DFT results

| Crystal | Space group | Method | C11 [GPa] | C12 [GPa] | C13 [GPa] | C33 [GPa] | C44 [GPa] | C66 [GPa] |
|---|---|---|---|---|---|---|---|---|
| Mg-Zr-Ag compound Mg2ZrAg3 | P4/mmm | r2SCAN | 110 | 65.5 | 70.8 | 101 | 57.9 | 45.1 |